DFT results

orthorhombic Sr2Si (Pnma) (temperature: 900, bands: hse06) was studied in Boltzmann transport with scattering in proportion to the density of states (r2SCAN's bands fitted to HSE06's, with spin-orbit coupling), where its S (undoped, T = 900 K, τ⁻¹ ∝ DOS) equals -461 μV K⁻¹. Fe2Co3Ga (P-3m1) was studied in r2SCAN, with independent particles, where its thin-film extinction coefficient (k) at λ = 365 nm equals 3.21 and its optical constant n of the film at a wavelength of 365 nm equals 2.29. CsAgTe3 (C2/c) was studied in Boltzmann equation in r2SCAN+rVV10, where its off-diagonal share of the lattice thermal conductivity at 300 K from r2SCAN Boltzmann transport equals 30.23 %, its κ_ph anisotropy ratio (max/min, 300 K, r2SCAN-BTE) equals 1.80, its lowest principal lattice thermal conductivity at 300 K from the phonon Boltzmann equation with r2SCAN force constants equals 0.24 W m-1 K-1, its mean phonon Γ/ω at 300 K (r2SCAN BTE) equals 7.81 % and its lattice thermal conductivity (κ_xx + κ_yy + κ_zz)/3 at 300 K (r2SCAN, BTE) equals 0.33 W m-1 K-1. Y2Se (Cmcm) was studied in r2SCAN meta-GGA, where its rms group velocity of electrons at the Fermi energy equals 3.28 10⁵ m/s, its ω_p,a equals 2.65 eV, its ħω_p,b equals 2.79 eV and its ω_p (E ∥ c) equals 2.27 eV.